With r²SCAN, we obtain for Si3Ge (P-4m2) with Ti on 6.25% of the Ge sites (7.5×10²⁰ cm⁻³) (ordered alloy, periodic array of neutral dopants, at the undoped r2SCAN lattice, no spin-orbit coupling) (remark: not checked against measurements) a conduction valley energy at k = 0.33·Z (from Γ) relative to the CBM in the undoped host of 0.189 eV.

Calculations on gallium-doped Si3Ge (P-4m2) containing 1.9×10²⁰ cm⁻³ of substitutional Ga_Ge (1.56% of that sublattice) (ordered alloy, periodic array of neutral dopants, at the undoped r2SCAN lattice, no spin-orbit coupling) with r²SCAN (remark: not checked against measurements) yield a conduction valley energy at k = 0.33·Z (from Γ) relative to the CBM in the undoped host of 0.189 eV and a change in the conduction valley energy at 0.33 of the Γ→Z path relative to the band edge due to doping of -0.003 eV.